First-principles data

compound, system, method, remark, electronic reaction energy [eV], reaction free energy with each gas at 1 bar (200 °C) [eV], reaction free energy with each gas at 1 bar (300 °C) [eV], reaction free energy with each gas at 1 bar (400 °C) [eV]
the reaction MoCp(CO)2(NO)(g) + 3 HCOOH(g) → Mo(s) + HCN(g) + 9 CO(g) + 5 H2(g), -, RPBE//rev-vdW-DF2, "this method missed its lab check, putting depositions too far uphill", 8.77, -0.23, -1.79, -3.35
reaction ScCp2Cl(g) + 12 Al(CH3)2Cl(g) → Al3Sc(s) + 2 AlCp(g) + 6 Al(CH3)Cl2(g) + AlCl(g) + 18 CH3(g), -, RPBE//rev-vdW-DF2, "this method missed its lab check, putting depositions too far uphill", 35.03, 24.73, 22.94, 21.17
reaction Rh(acac)3(g) + 9/2 N2H4(g) → Rh(s) + 9 HCN(g) + 6 CO(g) + 15 H2(g), acac: acetylacetonate, optB88-vdW//rev-vdW-DF2, "this method missed its lab check, putting depositions too far uphill", 19.06, -1.87, -5.34, -8.83
reaction Mo(PF3)6(g) + Si2Cl6(g) + 3 H2(g) → MoSi2(s) + 6 PF3(g) + 6 HCl(g), -, optB88-vdW//rev-vdW-DF2, "this method missed its lab check, putting depositions too far uphill", 6.69, 0.89, -0.23, -1.32
reaction Ir(C2H4)2(acac)(g) + 0.05072 (CH3)3CNH2(g) → Ir(s) + 19/23 Hacac(g) + 0.2246 CH3CCH(g) + 2 C2H4(g) + 0.05072 HCN(g) + 8/23 CO(g), "Hacac: acetylacetone (enol), acac: acetylacetonate", optB88-vdW//rev-vdW-DF2, "this method missed its lab check, putting depositions too far uphill", 0.71, -1.35, -1.74, -2.12
reaction Ru(EtCp)2(g) + CH3OH(g) → Ru(s) + 2 EtCpH(g) + HCHO(g), EtCpH: 1-ethylcyclopentadiene, optB88-vdW//rev-vdW-DF2, "this method missed its lab check, putting depositions too far uphill", 1.16, 0.08, -0.12, -0.31
"deposition reaction Ni(PF3)4 + Si2H6 → NiSi2 + 4 PF3 + 3 H2 (solid NiSi2, all other species gaseous)", -, optB88-vdW//rev-vdW-DF2, "this method missed its lab check, putting depositions too far uphill", 0.65, -2.86, -3.51, -4.15
reaction Al(C2H5)3(g) + RuO4(g) → RuAl(s) + 3/2 C2H4(g) + 3/2 C2H6(g) + 2 O2(g), -, rev-vdW-DF2, "this method missed its lab check, putting depositions too far uphill", 2.23, 0.25, -0.14, -0.52